optB88-vdW//r²SCAN+rVV10 run on amorphous Al2O3 with 7.2 OH per nm², reaction O-H* + MoCl5 → O-MoCl4* + HCl at a full inhibitor layer of butylphosphonic acid (bound by BuPO3H2 + OH* → PC4H10O3* + H2O; 5.4 per nm²), less one molecule per cell,, 1.11 nm² cell (remark: not checked against measurements; from a constrained structure, not a true saddle; one patch of a glass that a learned potential made; the reference layer relaxed to a lower form; the slab has a lower form; the true top may be higher) finished: apparent barrier (transition state vs. separated reactants) = 1.23 eV, activation barrier from the adsorbed state = 2.74 eV, change in transition-state energy due to the inhibitor (inhibited − uninhibited, most favorable site on each) = 2.46 eV
DFT (r2SCAN) run on amorphous oxide with a metal composition of In:Ga:Zn = 3:1:1, In atom (bonded to 5 O at 2.09 to 2.21 Å), defect-free, quenched sample 4 (remark: such values missed their lab check, which had only other elements; a learned potential made the glass) finished: indium-115 quadrupolar coupling C_Q = 231 MHz, electric field gradient asymmetry parameter = 0.50
DFT (r2SCAN) run on full-Heusler Ni2ZrIn, r2SCAN structure finished: ⟨vF⟩ = 3.82 ×10⁵ m/s
hybrid DFT (HSE06) run on 4H-SiC, Cr_Si defect, on the quasi-cubic site of Si, net spin 3 μB at charge -1 and 4 μB at charge -2 (remark: such values missed their lab check) finished: free-to-bound emission linewidth at 0 K (hole capture in charge state -2) = 0.40 eV
r²SCAN+rVV10 on r²SCAN geometries run on Ba atom inserted into amorphous SiO2, charge +2, mean over cells (remark: not checked against measurements; a learned potential made the glass; a lower path may be missing) finished: energy barrier to migrate 10 Å from the most stable site = 1.48 eV
r²SCAN+rVV10 run on wurtzite Ga0.75Sc0.25N with Y on 12.5% of the cation sites, stress-free, one quasi-random Ga30Sc12Y6N48 cell, lowest unconstrained path found for polarization reversal in 48 formula units finished: transition-state cell volume normalised by the number of cation sites = 25.78 Å³, c/a ratio at the transition state = 1.541, calculated E_gap (at the transition state) = 2.4 eV
r²SCAN+rVV10 run on a 2-atom Cu cluster on Si0.5Ge0.5(100)-(2×1), with one H on each dimer atom, lowest heaped or upright form (remark: an atom lies within the surface) finished: shortest Cu-Cu bond length in the cluster = 2.29 angstrom, closest contact with a surface H atom = 1.76 angstrom, net Bader charge of the cluster = -0.12 e, sum of the Hirshfeld spin moments of the cluster atoms = 0.0 Bohr magnetons, adhesion energy relative to the free cluster frozen in its supported geometry (positive = bound) = 2.51 eV
CCSD(T)//ωB97X-D3(BJ) run on gas-phase dissociation VMe4 → VMe3 + CH3 (remark: not checked against measurements; some of this molecule's thresholds have a large triples correction) finished: bond cleavage energy at 0 K = 2.42 eV
B2GP-PLYP-D3(BJ)//ωB97X-D3(BJ) run on gaseous Mo(O)H2, name: dihydridooxomolybdenum (remark: not checked against measurements) finished: VIE = 9.45 eV, adiabatic IE = 8.16 eV, vertical electron affinity (VEA) = 1.23 eV
r²SCAN on HSE06 geometries run on Si-I, Sn_Si–Ga_Si, charge 0, spin 1/2, about C3v symmetry, nucleus: Sn with 3 Si at 2.53 Å and 1 Ga at 2.66 Å, part of the defect and with the most spin (remark: probably depends on the cell's size; the isotropic part lacks core polarization) finished: isotropic ¹¹⁹Sn hyperfine coupling constant A_iso = -105 MHz, anisotropic part (A∥ − a)/2 of the ¹¹⁹Sn hyperfine interaction = -174 MHz
rev-vdW-DF2 run on the reaction Al(N(CH3)2)2(acac)* → Al(N(CH3)2)2* + acac* on Al/Ir-terminated IrAl(110), acac: acetylacetonate (remark: the saddle has no imaginary mode on a rigid slab; the barrier may be too low, as DFT didn't follow the whole path) finished: length of the breaking Al-O bond in the transition state = 2.42 angstrom, q_Bader(ads) at the TS = -0.47 e, zero-point energy contribution to the forward activation barrier = -0.08 eV
HSE06 on r²SCAN geometries run on amorphous oxide with a metal composition of In:Ga:Zn = 2:1:2, O atom (bonded to 2 In and 2 Zn at 1.95 to 2.23 Å), defect-free, quenched sample 3 (remark: such values missed their lab check; a learned potential made the glass) finished: ¹⁷O C_Q = 2.05 MHz
hybrid DFT (HSE06) run on wurtzite AlN with Sr on 8.33% of the cation sites and Sn on 8.33% of the cation sites, stress-free, one quasi-random Al40Sr4Sn4N48 cell (remark: the same calculation in r2SCAN+rVV10 missed its lab check) finished: electromechanical coupling factor kt² = 5.4 %
harmonic transition-state theory on rev-vdW-DF2 run on CH3CH2OH(a) → CH3CHOH(a) + H(a) on the Mo(110) surface with a preadsorbed fluorine density of 10.7 atoms/nm², 1.12 nm² cell (remark: this method missed its lab check on clean surfaces' barriers; the layer has a lower arrangement that the search missed; the barrier may be too high, as the path starts above the reactants' lowest state; the layer rearranges into a higher form than its reference, and a lower one may exist; any barrier to entering the layer is left out) finished: log10 of the reactive uptake coefficient at 300 °C, excluding site blocking by the layer = -3.8
ωB97M-V//ωB97X-D3(BJ) run on dissociative electron attachment to gas-phase SiF3O yielding O⁻ and SiF3 (remark: not checked against measurements) finished: 0 K thermochemical limit for the reaction = 3.54 eV
r²SCAN+rVV10 run on amorphous AlF3 model, reaction AlH* + F* + SiH4(g) → AlH2* + SiH3F(g) at a top Al atom (originally bonded to 5 F), 1.39 nm² cell (remark: not checked against measurements; a state may be metastable; one site of one small amorphous model) finished: ligand uptake energy (negative = exothermic) = 1.13 eV